Sc2Ni9Al (space group P4/mmm) was studied in r2SCAN, where its volume-specific absorption cross-section σ_abs/V of a small sphere in H₂O (400–700 nm) equals 13 μm²/μm³ and its volume-specific absorption cross-section σ_abs/V of a small sphere in H₂O (700–1350 nm) equals 3.4 μm²/μm³. Y7RuS5 (space group Cmc2_1) was studied in HSE06, where its calculated energy gap equals 0.00 eV. Within r2SCAN, Ti3CNS (space group P-3m1) is found to have a 3d-projected electron count per Ti site in the occupied bands of 2.7, a mean energy of the filled titanium 3d states measured from the Fermi level of -3.37 eV, a 2p-projected electron count per C site in the occupied bands of 3.4, a mean energy of the filled carbon 2p states measured from the Fermi level of -3.66 eV, a 2p-projected electron count per N site in the occupied bands of 4.2 and a mean energy of the filled nitrogen 2p states measured from the Fermi level of -5.40 eV. LiHgI (space group Cmcm) was studied in r2SCAN+rVV10, where its electron effective mass along a equals 0.27 m_e and its conduction-band effective mass along c equals 1.0 m_e. Within r2SCAN, CeNi9Ge4 (space group I4/mcm) is found to have a d ln μ/d ln V of the magnetic moment μ of 1.17 and a bulk modulus of 171 GPa. Within r2SCAN+rVV10, C30H36Br2N2O4 (space group P-1) is found to have a calculated energy gap of 1.96 eV. C14H14N2O4 (space group P-1) was studied in r2SCAN+rVV10, where its effective mass of electrons equals 5.40 m_e. wurtzite-stannite Cu2MgSiSe4 was studied in r2SCAN, where its elastic stiffness C44 equals 22.0 GPa, its elastic stiffness C55 equals 22.4 GPa and its elastic stiffness C66 equals 24.1 GPa.